Calculated properties

Task: estimate the r²SCAN+rVV10 result for InCl3/Mo(110), clean surface (coverage 0.89 per nm², reacted: split into In (on Mo) and 3 × Cl (on Mo), 3 In-Cl bonds opened).
Answer: shortest bond from adsorbate In to surface Mo 2.79 Å and shortest bond from adsorbate Cl to surface Mo 2.50 Å